aqueous cleavage of the Ga-O bond of [Ga(OH)3-OSi(OH)3]⁻ (a cluster model of a silicate of Ga) by H2O2 (keeping its O-O bond), extra explicit waters: 3, etchant: 1 M, path: new group binds to the metal first by r²SCAN-D4/SMD//B3LYP-D4 (remark: this method missed its lab check; the metal has fewer neighbors than in many solids, so may react far more easily than its film; the metal may hold too few waters; ωB97M-V's barriers on metals are below measured ones; forms with a further bridge, which can be much lower, were left out) -> Gibbs energy barrier at 25 °C (largest rise from the reactants or any minimum reached first) 53.0 kJ/mol, log10 of the Eyring rate per bond in s⁻¹ (25 °C, 1 mol/L of etchant) 3.5
HF$_2$⁻-mediated W–O bond breaking with NH$_4$⁺ participation in the WO$_3$ model compound WO$_2$(OH)-OWO$_2$OH in water, +3 explicit H2O, 1 M etchant in already associated form, alternative to the lowest route found, entering ligand binds the metal first by r²SCAN-D4/SMD//B3LYP-D4 (remark: this method missed its lab check; the metal has fewer neighbors than in many solids, so may react far more easily than its film; the metal may hold too few waters; ωB97M-V's barriers on metals are below measured ones; forms with a further bridge, which can be much lower, were left out) -> Gibbs energy barrier at 25 °C (largest rise from the reactants or any minimum reached first) 48.5 kJ/mol
the aqueous oxidation of the Ge-Si bond of Ge(SiH3)(OH)2-SiH3 (a cluster model of SiGe) by H2O2, 3 further explicit waters, etchant at 1 mol/L, a second alternative to the lowest path found, multistep oxidation by r²SCAN-D4/SMD//B3LYP-D4 (remark: this method missed its lab check; ωB97M-V's barriers for Ge and SiGe are far above those from measured etch rates) -> Gibbs energy barrier at 25 °C (largest rise from the reactants or any minimum reached first) 64.6 kJ/mol
splitting of Si(OH)$_3$-OSiH$_3$ (model cluster for SiO$_2$) at its Si–O bond by aqueous HF with two etchant molecules taking part, associative route in 1 M pre-associated etchant with 3 extra explicit solvent waters by r²SCAN-D4/SMD//B3LYP-D4 (remark: this method missed its lab check) -> Gibbs energy barrier at 25 °C (largest rise from the reactants or any minimum reached first) 51.8 kJ/mol, log10 of the Eyring rate per bond in s⁻¹ (25 °C, 1 mol/L of preassociated etchant) 3.7
the aqueous cleavage of the Si-O bond of SiF3-OSi(OH)F2 (a cluster model of SiO2) by water, 3 further explicit waters, in pure water, associative path by ωB97M-V/C-PCM//B3LYP-D4 (remark: this method missed its lab check) -> Gibbs energy barrier at 25 °C (largest rise from the reactants or any minimum reached first) 24.3 kJ/mol, log10 of the Eyring rate per bond in s⁻¹ (25 °C, in pure water) 8.5
the aqueous oxidation of the Ge-Ge bond of Ge(GeH3)(OH)2-GeH3 (a cluster model of germanium) by ClO⁻, 3 further explicit waters, etchant at 1 mol/L, multistep oxidation by PBE0-D3(BJ)/SMD//B3LYP-D4 (remark: this method missed its lab check; ωB97M-V's barriers for Ge and SiGe are far above those from measured etch rates) -> Gibbs energy barrier at 25 °C (largest rise from the reactants or any minimum reached first) 71.4 kJ/mol, log10 of the Eyring rate per bond in s⁻¹ (25 °C, 1 mol/L of etchant) 0.3
aqueous cleavage of the Si-O bond of Si(OH)-O at a bridgehead of the cage Si(OSiH2O)3SiH (a cluster model of SiO2) by water, associative pathway in pure water, 3 extra explicit H2O by ωB97M-V/SMD//B3LYP-D4 (remark: this method missed its lab check) -> Gibbs energy barrier at 25 °C (largest rise from the reactants or any minimum reached first) 93.5 kJ/mol, log10 of the Eyring rate per bond in s⁻¹ (25 °C, in pure water) -3.6
cleavage of the In–O bond by H$_3$PO$_4$ in water for the In(OH)$_2$(H$_2$O)-OIn(OH)$_2$(H$_2$O) cluster model of In$_2$O$_3$, 3 additional explicit water molecules, 1 M etchant, alternative to the lowest pathway found, incoming group binds to the metal first by r²SCAN-D4/SMD//B3LYP-D4 (remark: this method missed its lab check; the metal has fewer neighbors than in many solids, so may react far more easily than its film; the metal may hold too few waters; ωB97M-V's barriers on metals are below measured ones; forms with a further bridge, which can be much lower, were left out) -> Gibbs energy barrier at 25 °C (largest rise from the reactants or any minimum reached first) 39.3 kJ/mol
splitting of the silicon–nitrogen bond of Si(OH)$_2$-NH in the Si(OH)$_2$NH(SiH$_2$NH)$_2$ ring, a molecular model of silicon nitride, on reaction with OH⁻ in water, plus 3 explicit H2O, etchant conc. 1 M, proceeding associatively by PBE0-D3(BJ)/SMD//B3LYP-D4 (remark: this method missed its lab check; ωB97M-V's Si-N barriers are far below those from measured etch rates) -> Gibbs energy barrier at 25 °C (largest rise from the reactants or any minimum reached first) 53.9 kJ/mol, log10 of the Eyring rate per bond in s⁻¹ (25 °C, 1 mol/L of etchant) 3.3
the aqueous cleavage of the Si-H bond of Si(SiH3)3-H (a cluster model of silicon) by HCl, 3 further explicit waters, etchant at 1 mol/L, its parts already together, direct path with no adduct by LC-ωPBE-D3(BJ)/SMD//B3LYP-D4 (remark: this method missed its lab check) -> Gibbs energy barrier at 25 °C (largest rise from the reactants or any minimum reached first) 101.8 kJ/mol, log10 of the Eyring rate per bond in s⁻¹ (25 °C, 1 mol/L of preassociated etchant) -5.0
the aqueous cleavage of the Si-F bond of Si(OSiH3)(OH)2-F (a cluster model of fluorinated SiO2) by OH⁻, 3 further explicit waters, etchant at 1 mol/L, an alternative to the lowest path found, associative path by LC-ωPBE-D3(BJ)/SMD//B3LYP-D4 (remark: this method missed its lab check) -> Gibbs energy barrier at 25 °C (largest rise from the reactants or any minimum reached first) 60.3 kJ/mol
ethylenediamine-promoted Si–O bond hydrolysis of the SiO$_2$ cluster model SiF$_3$-OSi(OH)$_3$ in water, plus 3 explicit H2O, etchant conc. 1 M, proceeding associatively on a path other than the lowest found by ωB97M-V/C-PCM//B3LYP-D4 (remark: this method missed its lab check) -> Gibbs energy barrier at 25 °C (largest rise from the reactants or any minimum reached first) 41.7 kJ/mol
aqueous oxidation of the Si-Si bond of SiH(OSiH3)(SiH3)-SiH3 (a cluster model of silicon's native oxide) by H2O2, reactants plus 3 explicit H2O, etchant conc. 1 M, multistep oxidative route by LC-ωPBE-D3(BJ)/SMD//B3LYP-D4 (remark: this method missed its lab check) -> Gibbs energy barrier at 25 °C (largest rise from the reactants or any minimum reached first) 103.3 kJ/mol, log10 of the Eyring rate per bond in s⁻¹ (25 °C, 1 mol/L of etchant) -5.3
solution-phase Si-Si bond oxidation of SiH$_2$F-SiH$_3$ (Si cluster model, oxidizer: H$_2$O$_2$, solvent: water), reactants plus 3 explicit H2O, etchant conc. 1 M, multistep oxidative route by ωB97M-V/C-PCM//B3LYP-D4 (remark: this method missed its lab check) -> Gibbs energy barrier at 25 °C (largest rise from the reactants or any minimum reached first) 98.5 kJ/mol, log10 of the Eyring rate per bond in s⁻¹ (25 °C, 1 mol/L of etchant) -4.5
Si etch reaction in which HF$_2$⁻(aq) accompanied by NH$_4$⁺(aq) cleaves the Si-Si bond of the model cluster Si(SiH$_3$)(OH)$_2$-SiH$_3$, associative route in 1 M pre-associated etchant with 3 extra explicit solvent waters by PBE0-D3(BJ)/SMD//B3LYP-D4 (remark: this method missed its lab check) -> Gibbs energy barrier at 25 °C (largest rise from the reactants or any minimum reached first) 59.2 kJ/mol, log10 of the Eyring rate per bond in s⁻¹ (25 °C, 1 mol/L of preassociated etchant) 2.4
the aqueous cleavage of the Si-H bond of Si(NH2)3-H (a cluster model of hydrogen-rich nitride or polysilazane) by water, 3 further explicit waters, in pure water, an alternative to the lowest path found, associative path by DLPNO-CCSD(T)/CBS//B3LYP-D4 plus ωB97M-V/SMD solvation (remark: this method missed its lab check) -> Gibbs energy barrier at 25 °C (largest rise from the reactants or any minimum reached first) 110.0 kJ/mol